Computed values

HfZr3O8 (Amm2), neutral O vacancy (site 3 of 6), 24-atom cell; DFT-PBE; maximum host-atom displacement Δr_max: 0.110 Å
Mg₂GeO₄ (magnesium orthogermanate) (#227), V_O (q = 0), 28-atom cell; DFT-r2SCAN; maximum host-atom displacement Δr_max: 0.162 Å
MgZn5O6 (P3m1), neutral Li interstitial, 36-atom cell; DFT-PBE; maximum host-atom displacement Δr_max: 0.183 Å
ordered Hf₀.₇₅Zr₀.₂₅O₂ (#25), V_O (q = 0) (site 3 of 6), 24-atom cell; DFT-r2SCAN; maximum host-atom displacement Δr_max: 0.090 Å
Ti6BSi2 (P-62m), neutral Ti vacancy (14-fold site), 27-atom cell; DFT-PBE; maximum host-atom displacement Δr_max: 0.103 Å
MgSi₂ (#166), Mgᵢ (q = 0), 48-atom cell; DFT-PBEsol; maximum host-atom displacement Δr_max: 0.507 Å
ordered Ge₀.₂₅Si₀.₇₅O₂ (#65), Liᵢ (q = 0), 24-atom cell; DFT-PBE; maximum host-atom displacement Δr_max: 0.177 Å
epsilon-indium monoselenide, Inᵢ (q = 0), under +2% of biaxial strain in the (0001) plane, 32-atom cell; PBE+D3(BJ); maximum host-atom displacement Δr_max: 0.422 Å
TiWAl6 (P4/mmm), neutral C interstitial, 32-atom cell; DFT-PBE; maximum host-atom displacement Δr_max: 0.111 Å
GaP (gallium phosphide) (#166), Pᵢ (q = 0), 28-atom cell; DFT-r2SCAN; maximum host-atom displacement Δr_max: 1.239 Å
α-tin (#227), Snᵢ (q = 0), 32-atom cell; DFT-r2SCAN; maximum host-atom displacement Δr_max: 1.793 Å
ordered Ge₀.₂Si₀.₈C (#119), Cᵢ (q = 0), 50-atom cell; DFT-PBE; maximum host-atom displacement Δr_max: 0.653 Å
ZnS (zinc sulphide) (#119), Hᵢ (q = 0), under -1% of biaxial strain in the (001) plane, 32-atom cell; DFT-PBEsol; maximum host-atom displacement Δr_max: 0.585 Å
hcp Ru (P63/mmc), neutral Ru interstitial, 36-atom cell; DFT-PBEsol; maximum host-atom displacement Δr_max: 0.768 Å
Rh₃Si₂ (#164), Heᵢ (q = 0), under -1% of biaxial strain in the (0001) plane, 30-atom cell; DFT-PBEsol; maximum host-atom displacement Δr_max: 0.040 Å
InGaAlSb₃ (#44), Alᵢ (q = 0), under +2% of biaxial strain in the (100) plane ({100} on the underlying tetragonal axes), 30-atom cell; DFT-PBEsol; maximum host-atom displacement Δr_max: 2.655 Å
KCrP2S7 (C2), neutral S interstitial, 33-atom cell; DFT-PBE; maximum host-atom displacement Δr_max: 1.292 Å
AlB₂N₃ (#36), Nᵢ (q = 0), 48-atom cell; DFT-PBE; maximum host-atom displacement Δr_max: 0.552 Å
GeSi₁₁ (#156), Hᵢ (q = 0), 48-atom cell; DFT (LDA); maximum host-atom displacement Δr_max: 0.452 Å
InCuGa2O4 (P-6m2), neutral O interstitial, 32-atom cell; DFT-PBEsol; maximum host-atom displacement Δr_max: 0.203 Å
Sn₃GeS₄Se₄ (#164), Geᵢ (q = 0), 36-atom cell; r²SCAN+D3(BJ); maximum host-atom displacement Δr_max: 0.206 Å
ordered Hf₁.₅Ti₁.₅N₂ (#155), Tiᵢ (q = 0), 40-atom cell; DFT-PBEsol; maximum host-atom displacement Δr_max: 1.597 Å
In₂GaAlN₄ (#82), Oᵢ (q = 0), 32-atom cell; DFT-PBE; maximum host-atom displacement Δr_max: 0.635 Å
GaAl₅N₆ (#8), Gaᵢ (q = 0), 36-atom cell; DFT-PBE; maximum host-atom displacement Δr_max: 0.815 Å